Mg₂NiBeGe₂ in P4̄m2 by DFT (r2SCAN) → calculated band gap 0.00 eV
Pb3Ti4SnW4O24 in P1 by hybrid DFT (HSE06) → calculated band gap 2.81 eV
Hg₃ZnS₄ in Pmn2₁ by hybrid DFT (HSE06) → calculated band gap 1.07 eV
Hf₂IrCuGe₂ in I4̄2d by hybrid DFT (HSE06) → calculated band gap 0.47 eV